Calculated properties

Ti6Co2Ni (Fmmm) / DFT-r2SCAN / elastic stiffness constant C44 83.6 GPa / elastic stiffness constant C55 91.6 GPa / elastic stiffness constant C66 84.3 GPa
Hf2TeS6 (C2/m, no. 12) / r²SCAN+rVV10 / elastic stiffness constant C44 29.5 GPa / elastic stiffness constant C55 36.7 GPa / elastic stiffness constant C66 28.2 GPa / elastic stiffness constant C15 22.7 GPa / elastic stiffness constant C25 9.3 GPa / elastic stiffness constant C35 30.4 GPa
InZnBa (C2/m, no. 12) / DFT-r2SCAN / elastic stiffness constant C44 17.5 GPa / elastic stiffness constant C55 11.9 GPa / elastic stiffness constant C66 16.3 GPa / elastic stiffness constant C15 -3.8 GPa / elastic stiffness constant C25 3.4 GPa / elastic stiffness constant C35 -14.4 GPa
AuAg5Mg6 (Cmmm, no. 65) / DFT-r2SCAN / elastic stiffness constant C44 54.6 GPa / elastic stiffness constant C55 54.0 GPa / elastic stiffness constant C66 12.4 GPa
Ru3Sc3SiSb2 (P-62m, no. 189) / DFT-r2SCAN / elastic stiffness constant C11 242 GPa / elastic stiffness constant C12 112 GPa / elastic stiffness constant C13 90.8 GPa / elastic stiffness constant C33 223 GPa / elastic stiffness constant C44 82.2 GPa
VScLa2S6 (P2_1/c, no. 14) / DFT-r2SCAN / elastic stiffness constant C46 2.8 GPa
vanadium oxydifluoride (VOF2) (P1, no. 1) / r²SCAN+U / elastic stiffness constant C45 2.2 GPa / elastic stiffness constant C46 -1.3 GPa / elastic stiffness constant C56 24.5 GPa
TaCu3Te3Se (R3m, no. 160) / r²SCAN+rVV10 / elastic stiffness constant C11 78.6 GPa / elastic stiffness constant C12 25.2 GPa / elastic stiffness constant C13 20.1 GPa / elastic stiffness constant C33 65.7 GPa / elastic stiffness constant C44 24.0 GPa / elastic stiffness constant C14 0.7 GPa